compound & symmetry & method & energy width ΔE of the transparent range above the lowest plasmon resonance [eV] & hyperbolic bandwidth [eV] & chroma √(a*² + b*²) & CIELAB lightness & colour coordinate a* & yellowness (b*) \\
\hline
Er3InN & Pm-3m & r²SCAN & 0.40 & 0.00 & 5 & 78.4 & -2 & 5 \\
cubic cadmium gallium oxide (CdGa$_{5}$O$_{8}$) & F-43m & r²SCAN & 0.00 & 0.00 & 18 & 21 & 17 & -7 \\